r2SCAN predicts that CoSc2 (I4/mcm) (remark: without LO-TO splitting) has a highest optical phonon frequency at Γ of 254 cm^-1.
r2SCAN predicts that tetragonal LaLuCu2O2Se2 (P4mm, no. 99) ([100] axis strained uniaxially by -2.4%) (remark: without LO-TO splitting) has a highest optical phonon frequency at Γ of 510 cm^-1.
r2SCAN predicts that cubic Cs2NaCaF6 (Fm-3m, no. 225) (at 6 GPa) (remark: without LO-TO splitting) has a highest optical phonon frequency at Γ of 452 cm^-1.
PBEsol predicts that LaCoNiAs2 (I-4m2) (-2% uniaxial strain along [001]) (remark: without LO-TO splitting) has a highest optical phonon frequency at Γ of 254 cm^-1.